AlIn4Zn3Sr2 (P-4m2) / r2SCAN / absorption cross section per unit volume of a small sphere in water from 400 to 700 nm 12 μm²/μm³ / absorption cross section per unit volume of a small sphere in water from 700 to 1350 nm 6.4 μm²/μm³
Ca2Y3Te6 (C2/m) / r²SCAN+rVV10 / absorption cross section per unit volume of a small sphere in water from 400 to 700 nm 5.1 μm²/μm³ / absorption cross section per unit volume of a small sphere in water from 700 to 1350 nm 2.1 μm²/μm³
Ga2CuPd9 (P4/mmm) / r2SCAN / absorption cross section per unit volume of a small sphere in water from 400 to 700 nm 17 μm²/μm³ / absorption cross section per unit volume of a small sphere in water from 700 to 1350 nm 4.1 μm²/μm³
La3Pt4Si2 (C2/m) / r2SCAN / absorption cross section per unit volume of a small sphere in water from 400 to 700 nm 20 μm²/μm³ / absorption cross section per unit volume of a small sphere in water from 700 to 1350 nm 5.5 μm²/μm³
Zn2SrBaGe2 (P-3m1) / r2SCAN / absorption cross section per unit volume of a small sphere in water from 400 to 700 nm 15 μm²/μm³ / absorption cross section per unit volume of a small sphere in water from 700 to 1350 nm 3.3 μm²/μm³
FeNiP6 (C2/m) / r2SCAN / absorption cross section per unit volume of a small sphere in water from 400 to 700 nm 5.8 μm²/μm³ / absorption cross section per unit volume of a small sphere in water from 700 to 1350 nm 1.2 μm²/μm³
Mg6YSr (Amm2) / r2SCAN / absorption cross section per unit volume of a small sphere in water from 400 to 700 nm 25 μm²/μm³ / absorption cross section per unit volume of a small sphere in water from 700 to 1350 nm 4.4 μm²/μm³
Ti3BO (Cmcm) / r2SCAN / absorption cross section per unit volume of a small sphere in water from 400 to 700 nm 14 μm²/μm³ / absorption cross section per unit volume of a small sphere in water from 700 to 1350 nm 5.8 μm²/μm³
Sn2Ru2SrB (P4/mmm) / r2SCAN / absorption cross section per unit volume of a small sphere in water from 400 to 700 nm 12 μm²/μm³ / absorption cross section per unit volume of a small sphere in water from 700 to 1350 nm 6.0 μm²/μm³
Sn3GaPd4Y2 (P-4m2) / r2SCAN / absorption cross section per unit volume of a small sphere in water from 400 to 700 nm 26 μm²/μm³ / absorption cross section per unit volume of a small sphere in water from 700 to 1350 nm 6.4 μm²/μm³
Au3Ag2Mg2 (C2/m) / r2SCAN / absorption cross section per unit volume of a small sphere in water from 400 to 700 nm 25 μm²/μm³ / absorption cross section per unit volume of a small sphere in water from 700 to 1350 nm 1.7 μm²/μm³
InZnMg3 (C2/m) / r2SCAN / absorption cross section per unit volume of a small sphere in water from 400 to 700 nm 4.9 μm²/μm³ / absorption cross section per unit volume of a small sphere in water from 700 to 1350 nm 1.7 μm²/μm³
MoIn2TeO8 (Cmmm) / r2SCAN / absorption cross section per unit volume of a small sphere in water from 400 to 700 nm 9.9 μm²/μm³ / absorption cross section per unit volume of a small sphere in water from 700 to 1350 nm 6.1 μm²/μm³
Mg24Ho5 (I-43m) / r2SCAN / absorption cross section per unit volume of a small sphere in water from 400 to 700 nm 14 μm²/μm³ / absorption cross section per unit volume of a small sphere in water from 700 to 1350 nm 3.5 μm²/μm³
Ir3Ru (Pm-3m) / r2SCAN / absorption cross section per unit volume of a small sphere in water from 400 to 700 nm 6.7 μm²/μm³ / absorption cross section per unit volume of a small sphere in water from 700 to 1350 nm 2.0 μm²/μm³
IrEu4 (I4_1/amd) / r2SCAN / absorption cross section per unit volume of a small sphere in water from 400 to 700 nm 25 μm²/μm³ / absorption cross section per unit volume of a small sphere in water from 700 to 1350 nm 7.4 μm²/μm³
AlPd2Ca (P6_3/mmc) / r2SCAN / absorption cross section per unit volume of a small sphere in water from 400 to 700 nm 32 μm²/μm³ / absorption cross section per unit volume of a small sphere in water from 700 to 1350 nm 6.9 μm²/μm³
Ir9VNb2 (P4/mmm) / r2SCAN / absorption cross section per unit volume of a small sphere in water from 400 to 700 nm 6.3 μm²/μm³ / absorption cross section per unit volume of a small sphere in water from 700 to 1350 nm 2.5 μm²/μm³
Zn2MgSr2 (P4/mbm) / r2SCAN / absorption cross section per unit volume of a small sphere in water from 400 to 700 nm 34 μm²/μm³ / absorption cross section per unit volume of a small sphere in water from 700 to 1350 nm 5.3 μm²/μm³
Ba2Au7Ga2 (C2/m) / r2SCAN / absorption cross section per unit volume of a small sphere in water from 400 to 700 nm 22 μm²/μm³ / absorption cross section per unit volume of a small sphere in water from 700 to 1350 nm 6.3 μm²/μm³
PtPd3Ge (C2/m) / r2SCAN / absorption cross section per unit volume of a small sphere in water from 400 to 700 nm 18 μm²/μm³ / absorption cross section per unit volume of a small sphere in water from 700 to 1350 nm 4.4 μm²/μm³
antiperovskite Mn3PtN (Pm-3m) / r2SCAN / absorption cross section per unit volume of a small sphere in water from 400 to 700 nm 14 μm²/μm³ / absorption cross section per unit volume of a small sphere in water from 700 to 1350 nm 4.6 μm²/μm³
Al3BaSi (I4mm) / r2SCAN / absorption cross section per unit volume of a small sphere in water from 400 to 700 nm 11 μm²/μm³ / absorption cross section per unit volume of a small sphere in water from 700 to 1350 nm 4.4 μm²/μm³
Ga3ZnAu4Y2 (P-4m2) / r2SCAN / absorption cross section per unit volume of a small sphere in water from 400 to 700 nm 24 μm²/μm³ / absorption cross section per unit volume of a small sphere in water from 700 to 1350 nm 5.3 μm²/μm³